Computed values

compound, case, functional, remark, log10 of the desorption rate constant in s⁻¹ (200 °C), log10 of the desorption rate constant in s⁻¹ (300 °C), log10 of the desorption rate constant in s⁻¹ (400 °C)
AlBr2I adsorbed on Al-terminated γ-TiAl(110), -, detailed balance with unit sticking on optB88-vdW//rev-vdW-DF2, the same calculation in rev-vdW-DF2 missed its lab check on binding energies, -4.9, -1.1, 1.6
C2H2 adsorbed on Co(0001), -, detailed balance with unit sticking on optB88-vdW//rev-vdW-DF2, the same calculation in rev-vdW-DF2 missed its lab check on binding energies, -12.1, -7.1, -3.5
CO on β-Mo₂N(001) with both Mo and N atoms in the terminating layer, -, detailed balance with unit sticking on rev-vdW-DF2, this method missed its lab check on binding energies, -4.9, -1.2, 1.3
Ru(hfac)2(CO)2 adsorbed on Ru(0001), hfac: hexafluoroacetylacetonate, detailed balance with unit sticking on optB88-vdW//rev-vdW-DF2, the same calculation in rev-vdW-DF2 missed its lab check on binding energies, -16.6, -10.0, -5.4